Simulation summary

With SG4, we obtain for AsMgP (space group No. 21) (2 + 2 superlattice) (remark: doubtful) a mean electronic relative permittivity of 10.78 and a long-wavelength refractive index (mean over directions) of 3.283.
With OFR2, we obtain for C6MoSi3VW (space group No. 156) (2 + 2 superlattice) a density of states within about 0.4 eV of the Fermi level of 0.426 states/eV per atom.
Calculations on NiSiGe (space group P4/nmm) (1 + 1 superlattice) with GGA-PBEsol yield a density of states within about 0.4 eV of the Fermi level of 0.330 states/eV per atom.
With TM, we obtain for AuSc2Tl (space group No. 123) a density of states within about 0.4 eV of the Fermi level of 0.860 states/eV per atom.
With MACE-MPA-0 (machine-learned potential), we obtain for NiIrGe2 (space group Pmc21) (1 + 1 superlattice) a volume of 14.8 Å³/atom.
Calculations on Cu3Au-type TiZn3 with RPA@r2SCAN yield an energy of formation of -0.20 eV/atom.
With B3LYP, we obtain for chalcopyrite CuBSe2 (space group I-42d) a theoretical band gap of 2.94 eV.
With HISS+SOC, we obtain for a sheet of lutetium oxybromide (two layers, turned 180°, Br over O) an electron affinity of 2.80 eV.
With PET-OMat-S (machine-learned potential), we obtain for AlHfNTiZr (space group No. 38) (1 + 1 superlattice) a bulk modulus of 135 GPa.
With GGA-PBEsol, we obtain for CdHgNd2 (space group No. 123) (1 + 1 superlattice) a volume of 27.2 Å³/atom.
Calculations on chalcopyrite zinc tin phosphide with GGA-PBEsol yield a volume of 22.3 Å³/atom.
Calculations on AgAlCuFeS4 (space group No. 82) (1 + 1 superlattice) with MVS (remark: not the ground state; doubtful: so small a gap may close between the k-points) yield a theoretical band gap of 0.05 eV.